compound & system & method & remark & result \\
\hline
slab model of the monoclinic ZrO$_{2}$ ($\bar{1}$11) surface (P21/c, free-standing, 6 cation layers) & bare, doped with 1 Ge for Zr per 44 Å² cell, dopants in the middle layers & LDA on r2SCAN+rVV10 geometries & not checked against measurements & Ge doping energy ΔE with uptake of GeO$_{2}$ (rutile) and release of ZrO$_{2}$ (monoclinic) 1.077 eV per Ge; size of the change in the vacuum-level discontinuity caused by doping 0.00 eV \\
unsupported 6-cation-layer (100) slab cleaved from ferroelectric o-Hf$_{0.5}$Zr$_{0.5}$O$_{2}$ (Pca21) & polar axis c, Hf and Zr in alternate planes, 1×2 cell, bare, doped with 1 Ge for Hf per 51 Å² cell, dopants in the second cation layer at the face with the lower vacuum level before doping & LDA on r2SCAN+rVV10 geometries & not checked against measurements & Ge doping energy ΔE with uptake of GeO$_{2}$ (rutile) and release of HfO$_{2}$ (monoclinic) 0.066 eV per Ge; change in vacuum level difference upon doping (initially higher-E$_{vac}$ face minus initially lower-E$_{vac}$ face) -0.05 eV \\